{"compound": "orthorhombic Sn2Ag2Ba", "space_group": "Fmmm", "method": "vdW-DF2", "calculated band gap [eV]": 0.00}
{"compound": "Al4PAs2Sb", "space_group": "I-42m", "method": "GFN1-xTB (tight binding)", "volume [Å³/atom]": 22.3}
{"compound": "triclinic Zn3MgCd2S6", "space_group": "P1", "method": "r²SCAN", "mean distance from Mg to its 4 nearest neighbours [Å]": 2.434}
{"compound": "rhombohedral HfSi5C6", "space_group": "R3", "method": "DFT-LDA", "volume [Å³/atom]": 10.9}
{"compound": "LaIrGa5", "space_group": "P4/mmm", "system": "on the lattice of LaCoGa5", "method": "HSE", "calculated band gap [eV]": 0.00}
{"compound": "cubic AlCuY2", "space_group": "Fm-3m", "method": "HSE", "elastic constant C44 [GPa]": 48.09, "Poisson's ratio (Hill average)": 0.254, "longitudinal speed of sound in a polycrystal [km/s]": 4.952, "transverse speed of sound in a polycrystal [km/s]": 2.845, "elastic Debye temperature [K]": 330.9}
{"compound": "Sn2Ge5C", "space_group": "Cmm2", "system": "+0.8% biaxial strain in the (100) plane", "method": "r²SCAN", "volume [Å³/atom]": 22.6}
{"compound": "orthorhombic Ta2Zr2SiGe", "space_group": "Imma", "system": "(001) biaxial strain, ε = +1%", "method": "r²SCAN+SOC", "volume [Å³/atom]": 18.7}
{"compound": "monoclinic Al4GeO8", "space_group": "C2/m", "method": "GGA-PBEsol", "volume [Å³/atom]": 10.0}
{"compound": "hexagonal InPt5", "space_group": "P-62m", "system": "(0001) biaxial strain, ε = -0.8%", "method": "GGA-PBEsol", "volume [Å³/atom]": 15.6}
{"compound": "tetragonal Ta2Ge", "space_group": "I4/mcm", "method": "GGA-PBEsol", "density of states within about 0.2 eV of the Fermi level [states/eV per atom]": 0.585, "Drude plasma energy (mean over directions) [eV]": 3.526, "Drude plasma energy (in the basal plane) [eV]": 3.251, "Drude plasma energy (along c) [eV]": 4.020, "resistivity times mean free path, ρλ (mean over directions) [10⁻¹⁶ Ω m²]": 15.48, "resistivity times mean free path, ρλ (in the basal plane) [10⁻¹⁶ Ω m²]": 18.50}
{"compound": "Sn4CdSeTe4", "space_group": "R3m", "method": "GGA-PBEsol", "remark": "doubtful: differences from other cells or methods may come from unequal k-meshes, smearings or other settings; without LO-TO splitting", "highest zone-center phonon frequency [cm-1]": 135}
{"compound": "C15 ZrCr2", "method": "LDA (VWN)", "density of states within about 0.2 eV of the Fermi level [states/eV per atom]": 0.690}
{"compound": "hexagonal ZnY2C", "space_group": "P6_3/mmc", "method": "HSE", "remark": "doubtful: it relaxed to a cell whose proportions differ from the given one's by over 8%", "formation energy [eV/atom]": -0.28}
{"compound": "trigonal TiHf2Se3Te3", "space_group": "P3m1", "method": "PBEsol+DMFT", "largest lasting moment of a d shell in the paramagnet [μB]": 0.102, "largest instantaneous moment of a d shell [μB]": 1.525, "mass enhancement of the quasiparticles": 1.094}
{"compound": "orthorhombic V3HfN4", "space_group": "Pmm2", "system": "lattice parameters set to HfNb3N4 values", "method": "rSCAN", "density of states within about 0.2 eV of the Fermi level [states/eV per atom]": 0.428, "spin polarisation near the Fermi level [%]": 12.35, "largest spin moment on one atom [μB]": 1.781}